ωB97X-D3(BJ) gives gaseous InMe(SMe)⁻ (singlet, anion of: (methanethiolato)(methyl)indium) a r(In-C) (center to ligand) of 2.271 Å, an In–S separation of 2.548 Å and a carbon–indium–sulfur angle of 92 degrees.

ωB97X-D3(BJ) gives gaseous InMe2(NiPr2)⁺ (doublet, cation of: (diisopropylamido)dimethylindium) a r(In-C) (center to ligand) of 2.105 Å, an In–N separation of 2.242 Å, an angle between two In–C bonds of 151 degrees and a carbon–indium–nitrogen angle of 104 degrees.

ωB97X-D3(BJ) predicts that gaseous In(vinyl)3⁻ (doublet, anion of: trivinylindium) has a r(In-C) (center to ligand) of 2.198 Å, a smallest angle between two In–C bonds at the same In atom of 108 degrees and a largest C–In–C bond angle of 111 degrees.

ωB97X-D3(BJ) predicts that gaseous InMe(NH3) (name: ammine(methyl)indium) has an In–C separation of 2.248 Å, an In–N separation of 2.716 Å and a carbon–indium–nitrogen angle of 80 degrees.

ωB97X-D3(BJ) gives the bimolecular gas-phase exchange In(CH3)3 + Zn(C2H5)2 → In(C2H5)(CH3)2 + Zn(C2H5)(CH3) a r(In–C) of the reacting bond in the first reactant of 2.15 Å, a BO_Mayer(In–C) of the reacting bond in reactant 1 of 1.03, a Hirshfeld charge of In in the first reactant of 0.60 e, a reacting Zn-C bond distance in reactant 2 of 1.96 Å, a MBO(Zn–C) for the reacting bond in the second reactant of 0.97 and a Zn Hirshfeld charge (reactant 2) of 0.48 e.

ωB97X-D3(BJ) gives gaseous InMe2⁻ (singlet, anion of: dimethylindium) a r(In-C) (center to ligand) of 2.286 Å and an angle between two In–C bonds of 92 degrees.

ωB97X-D3(BJ) predicts that gaseous In(iPr)2⁻ (singlet, anion of: diisopropylindium) has a r(In-C) (center to ligand) of 2.309 Å and an angle between two In–C bonds of 93 degrees.

ωB97X-D3(BJ) predicts that gaseous InMeF⁺ (singlet, cation of: fluoro(methyl)indium) has an In–C separation of 2.077 Å, an In–F separation of 1.867 Å and a carbon–indium–fluorine angle of 180 degrees.

ωB97X-D3(BJ) gives gaseous InEt2⁺ (singlet, cation of: diethylindium) a r(In-C) (center to ligand) of 2.104 Å and an angle between two In–C bonds of 180 degrees.

ωB97X-D3(BJ) predicts that gaseous InMe(NEt2)⁻ (singlet, anion of: (diethylamido)(methyl)indium) has a r(In-C) (center to ligand) of 2.287 Å, an In–N separation of 2.162 Å and a carbon–indium–nitrogen angle of 95 degrees.

ωB97X-D3(BJ) gives In(CH3)3 + SiHCl3 → In(SiCl3)(CH3)2 + CH4 (silylation, gas phase) a r(In–C) of the reacting bond in the first reactant of 2.15 Å, a BO_Mayer(In–C) of the reacting bond in reactant 1 of 1.03, a Hirshfeld charge of In in the first reactant of 0.60 e, a reacting H-Si bond distance in reactant 2 of 1.47 Å and a MBO(H–Si) for the reacting bond in the second reactant of 0.94.

ωB97X-D3(BJ) gives the product complex of the vapor-phase ligand redistribution In(CH3)3 + BH3 → InH(CH3)2 + BH2CH3 (singlet) a d(In–C) for the bond broken by the reaction of 3.55 Å, a Mayer bond index of the In-C bond that the reaction cleaves of 0.00, a d(B–H) for the bond broken by the reaction of 1.30 Å, a Mayer bond index of the B-H bond that the reaction cleaves of 0.63, an In-H bond distance (bond that forms during the reaction) of 1.97 Å and a Mayer bond order of the In–H bond formed in the reaction of 0.32.

ωB97X-D3(BJ) predicts that gaseous InMe3 (name: trimethylindium (TMIn)) has a r(In-C) (center to ligand) of 2.153 Å, a smallest angle between two In–C bonds at the same In atom of 119 degrees and a largest C–In–C bond angle of 121 degrees.